| formula | case | functional | remark | ΔE$_{diss}$(0 K) [eV] |
|---|---|---|---|---|
| gas-phase dissociation IrCp(CO)(OH2) → IrCp(CO) + H2O | - | PBE0-D3(BJ)//ωB97X-D3(BJ) | not checked against measurements; a ground state's spin is unsure | 0.80 |
| gas-phase dissociation Ir(Me-amd)2 → Ir(Me-amd) + Me-amd | Me-amd: N,N'-dimethylacetamidinato | B2GP-PLYP-D3(BJ)//ωB97X-D3(BJ) | not checked against measurements | 5.15 |
| TiF$_{3}$Cl → TiF$_{2}$Cl + F (gas phase) | - | B2GP-PLYP-D3(BJ)//ωB97X-D3(BJ) | not checked against measurements | 5.61 |
| gas-phase dissociation Si(NEt2)2 → Si(NEt2) + NEt2 | - | B2GP-PLYP-D3(BJ)//ωB97X-D3(BJ) | not checked against measurements | 3.47 |